Computed values

NaNbF6 (P42nm) was studied in GGA-PBE, where its theoretical minimum direct band gap equals 5.53 eV.
intermetallic HoAu₃ (I4/mmm, #139) (spin polarization neglected) was studied in r²SCAN, where its formation energy per atom equals -0.74 eV per atom.
Within r²SCAN, Li3BaCd (Cm) is found to have a calculated density of 3.14 g/cc, a cohesive energy of the solid of 1.68 eV per atom and a density of states at the Fermi level of 0.52 per eV per atom.
Within r²SCAN, Sr₂ScVO₆ (strontium scandium vanadium oxide) (Fm3̄m, #225) is found to have a theoretical Eg of 1.61 eV.
Within r2SCAN+U+rVV10, MnV3O(OH)10·H2O (P1) is found to have a cell volume per atom of 7.7 A^3/atom.
Ca₃Y₄Te₉ (calcium yttrium telluride) (R3̄m, #166) was studied in r²SCAN, where its theoretical Eg equals 1.56 eV.
Cr₂RhO₄ (chromium rhodium oxide) (Fd3̄m, #227) was studied in r²SCAN, where its total magnetic moment per atom equals 0.43 μB/atom.
Within r²SCAN, BeB2O4 (I-4) (no spin) is found to have a calculated density of 3.25 g/cc and a cohesive energy of the solid of 6.58 eV per atom.
Li₄Cu₂Se₃ (lithium copper selenide) (I4̄m2, #119) was studied in DD-r2SCANH with spin-orbit coupling, where its DD-r²SCANH direct–fundamental gap difference Eg,dir − Eg equals 0.00 eV.
Experiment gives HgI2 (tetragonal, P42/nmc) a band gap of 2.13 eV (298 K). Within HSE, HgI2 (C2/m) is found to have a theoretical minimum direct band gap of 2.94 eV.
GdWB₃ (gadolinium tungsten boride) (P2₁/m, #11) was studied in GGA-PBE, where its total magnetic moment per atom equals 0.00 μB/atom.
Within r2SCAN+rVV10, MnCrNbO₆ (manganese chromium niobium oxide) (P312, #149) is found to have a formation energy per atom of -2.42 eV per atom.
AgPtO₃ (silver platinum oxide) (Fd3̄m, #227) was studied in r²SCAN, where its formation energy per atom equals -0.43 eV per atom.
intermetallic GdMgPt₂ (Fm3̄m, #225) was studied in r²SCAN, where its formation energy per atom equals -1.00 eV per atom.
Within GGA-PBE, Be1 F2 H2 (P4₃2₁2, #96) is found to have a formation energy per atom of -1.93 eV per atom.
Within r2SCAN+U, Cu1 Ni1 O6 Se2 (P2₁/c, #14) is found to have a formation energy per atom of -0.96 eV per atom.
Within GGA-PBE, Li₅Lu₂B₂ (lithium lutetium boride) (P6̄m2, #187) (remark: metallic, and in good metals electrons carry most of the heat) is found to have a Debye sound velocity of 2.20 km s⁻¹, a maximum sound velocity over all directions of 5.27 km s⁻¹, a minimum acoustic velocity v_min over all propagation directions of 1.35 km s⁻¹, a longitudinal acoustic impedance of the polycrystalline aggregate of 15.1 MRayl and a minimum lattice thermal conductivity at room temperature (Cahill model) of 0.62 W m⁻¹ K⁻¹.
CsPbCo₂O₆ (cesium lead cobalt oxide) (P312, #149) was studied in r2SCAN+rVV10, where its calculated density equals 5.61 g/cc, its signed distance to the hull of all other phases (positive above) equals 100 meV per atom and its cohesive energy of the solid equals 4.35 eV per atom.
Within r2SCAN+U, Rb₂NiFeO₄ (rubidium nickel iron oxide) (P222₁, #17) is found to have a total magnetic moment per atom of 0.00 μB/atom.
La1 P1 S2 Si1 (Cc, #9) was studied in HSE, where its theoretical Eg equals 2.49 eV.
Cd3 Cl10 P12 Si13 (P3̄, #147) was studied in r2SCAN+rVV10, where its shear modulus μ equals 19 GPa and its Young's modulus E equals 48 GPa.
LiLuS₂ (lithium lutetium sulfide) (C2, #5) was studied in r²SCAN, where its shear modulus μ equals 43 GPa and its Young's modulus E equals 103 GPa.
Within HISS, Rb₂LiIrF₆ (rubidium lithium iridium fluoride) (Fm3̄m, #225) is found to have a theoretical Eg (HISS) of 5.78 eV and an offset of the lowest direct gap above the band gap calculated with HISS of 0.00 eV.
Within r²SCAN, HfCo₃BeB (hafnium cobalt beryllium boride) (P6/mmm, #191) is found to have a shear modulus μ of 133 GPa and a Young's modulus E of 333 GPa.
MnSe2O5 (C2/c) was studied in r2SCAN+U, where its theoretical minimum direct band gap equals 2.82 eV.
Within r2SCAN+U, VWO₄ (vanadium tungsten oxide) (I4₁md, #109) is found to have a cell volume per atom of 10.9 A^3/atom.
Within r²SCAN, Li₂MnAlH₆ (lithium manganese aluminum hydride) (P2₁/c, #14) is found to have a cell volume per atom of 7.0 A^3/atom.
Within r²SCAN, CsAuF6 (R-3) is found to have a cell volume per atom of 17.8 A^3/atom.
Within r²SCAN, Li₄SrAs₂ (lithium strontium arsenide) (R3̄m, #166) is found to have a calculated density of 3.28 g/cc, a signed distance to the hull of all other phases (positive above) of -13 meV per atom and a cohesive energy of the solid of 2.98 eV per atom.
CaPt₄Si₃ (calcium platinum silicide) (P4/mmm, #123) was studied in r²SCAN, where its calculated density equals 11.34 g/cc, its cohesive energy of the solid equals 5.75 eV per atom and its density of states at the Fermi level equals 0.50 per eV per atom.
Within r²SCAN, MnN2 (C222) is found to have a formation energy per atom of 0.02 eV per atom.
Measurements on CsH (Fm-3m) find a cohesive energy of 82 kcal/mol. Measurements on CsH (cubic, Fm-3m) find a density of 3.42 g/cm³ (298 K). Within r2SCAN+rVV10, cesium hydride (CsH) (Cmcm, #63) is found to have a calculated density of 3.95 g/cc, a signed distance to the hull of all other phases (positive above) of 16 meV per atom and a cohesive energy of the solid of 1.84 eV per atom.